At the the study of adsorption in BEEF-vdW (on RPBE's structures) level, the (121) surface of SmFe2B6 [Immm] shows a spread of the adsorption energy of H over BEEF-vdW's ensemble of 0.07 eV, a spread of the adsorption energy of CO over BEEF-vdW's ensemble of 0.17 eV and a spread of the adsorption energy of H less that of CO over BEEF-vdW's ensemble of 0.12 eV.
According to HSE06 with spin-orbit coupling, AgSbSe2 [R-3m] has a computed band gap of 0.22 eV. As measured, AgSbSe2 (Fm-3m) has a band gap of 0.58 eV (298 K).
At the HSE06 level, CrOCl [Pmmn] shows a computed least direct gap of 3.52 eV. In experiments on CrOCl (Pmmn), the band gap is 2.8 eV (bulk).
At the r²SCAN+rVV10 level, lithium strontium aluminum fluoride (LiSrAlF6) [P-31c] shows a volume of 12.5 Å³ per atom.
At the r2SCAN level, the Fe-Ir compound Fe3Ir8 [C2/m] (elements: metals) shows an energy of the cheapest swap of two unlike atoms of 0.02 eV.
According to r2SCAN, a chalcopyrite BeGeP2(213) slab (remark: may be polar) has a surface energy of 1.29 J/m².
At the r²SCAN+U level, ZnMnGe2O6 [C2/c] shows a bulk modulus of 83 GPa.
According to vdW-DF-cx, bismuth scandium telluride (BiScTe3) [R3m] has a computed band gap of 0.53 eV.
According to r2SCAN, kappa-Co3AlC [Pm-3m] has a formation energy of -0.10 eV per atom.
According to r2SCAN, monoclinic HfO2 [P21/c] has a hole self-trapping energy of 0.407 eV and a depth of the self-trapped hole's level of 1.36 eV.
At the RPBE level, the (103) face of Zr-Mo-Mn compound ZrMoMn [Imma] shows an adsorption energy of H by RPBE of -0.84 eV.
At the r2SCAN level, the (31-1) face of zirconium aluminum sulfide (Zr4Al2S) [C2/m] shows an adsorption energy of whole H2 in r2SCAN of -0.33 eV.
At the r²SCAN+D4 level, WO2Cl2 [Pmc21] shows a volume of 23.7 Å³ per atom.
At the r²SCAN+rVV10 level, Cd5Te4S [R3m] shows a shear modulus of 14 GPa and a Young's modulus of 37 GPa.
At the r²SCAN+rVV10 level, CuAu-type CuGaSe2 shows a computed band gap of 0.26 eV. When CuGaSe2 (I-42d) is measured, the band gap is 1.63 eV.
At the HSE06 level, Mg4Sb2O9 [P-3c1] shows a computed least direct gap of 4.97 eV, a computed band gap with spin-orbit coupling of 4.93 eV, a density of 5.00 g/cm³ and an energy above competing phases of -15 meV/atom.
At the r2SCAN level, a neutral Si monovacancy in olivine-type Mn2SiS4 [Pnma] (in the silicon-rich limit) shows a formation energy of 4.36 eV.
According to r2SCAN, Fe4GeAs3 [Pm] has a shear modulus of 73 GPa and a Young's modulus of 169 GPa.
At the HSE06 level, MgAl2Se2S2 [R-3m] shows a computed band gap of 3.24 eV.
According to r2SCAN, Ta2Co [I4/mcm] has a shear modulus of 83 GPa and a Young's modulus of 222 GPa.
According to r2SCAN, reidite (ZrSiO4) [I41/a] has a formation energy of -3.35 eV per atom. Experimentally, ZrSiO4 (zircon, I41/amd) has a formation enthalpy of -2033.4 kJ/mol (298 K).
At the r²SCAN+rVV10 level, double perovskite Ba2ScTaO6 [Fm-3m] shows a density-of-states mass of the electrons of 2.11 mₑ, a density-of-states mass of the holes of 6.90 mₑ, an electrons' least distance to the next band, among the states near their edge of 0.00 eV, an electron mass in the lightest direction of 0.65 mₑ, an electron mass in the heaviest direction of 0.65 mₑ and a distance from the electrons' edge to the other spin's of 0.00 eV.
At the r²SCAN+rVV10 level, La2CuO4 [Cmce] shows a formation energy of -2.91 eV per atom.
At the r2SCAN level, Cs16TeF15 [Fm-3m] shows a largest atomic moment of 0.68 μB, a magnetisation of 0.00 T and a lead of parallel spins over the best other order of -164 meV per magnetic atom.